1. zinc-blende GaAs [F4̄3m, #216], Pt_Ga defect, charge +1, spin 1, about Cs symmetry, nucleus: Pt with 4 As at 2.42 to 2.44 Å, part of the defect and with the most spin: r²SCAN on HSE06 geometries (remark: transition-metal guests' couplings missed their lab check; the ground state is unsure; sensitive to the k-mesh; much of the isotropic part may be the PAW potential's error; the orbital term is left out, and may be large; in a test radical the isotropic part was over 25% off the all-electron value) A_iso(¹⁹⁵Pt) -354 MHz